monoclinic ZrO2 [P21/c], C on O's site, charge -2, on the O site with 4 Zr at 2.15 to 2.27 Å; r²SCAN (remark: such values missed their lab check, which had only other elements); initial-state Zr 3d core-level binding energy shift relative to the pristine crystal, averaged over 2 atoms at 2.1 Å from the defect center (lower value of 2 inequivalent site types at that distance) -1.12 eV; initial-state Zr 3d core-level binding energy shift relative to the pristine crystal for an atom 2.1 Å from the defect center (higher value of 2 inequivalent site types at that distance) -0.97 eV; ΔEB(Zr 3d) w.r.t. perfect bulk (initial-state approx., 1 atom, 2.2 Å from defect center) -1.05 eV; ΔEB(Zr 3d) w.r.t. perfect bulk (initial-state approx., 1 atom, 4.5 Å from defect center) -0.47 eV